{"compound": "Ba2N", "space_group": "R-3m", "method": "r2SCAN+rVV10", "fraction of incident solar radiation absorbed by a flat surface [%]": 72, "plasmonic figure of merit −ε′/ε″ at 633 nm": 0.00, "power reflection coefficient at 633 nm [%]": 26, "luminous transmittance in daylight (10 nm film) [%]": 51, "polarization contrast in reflectance at 633 nm [points]": 11}
{"compound": "NbKS₃", "space_group": "Cmc2₁", "method": "r2SCAN meta-GGA", "ΔEf [eV atom⁻¹]": -1.27}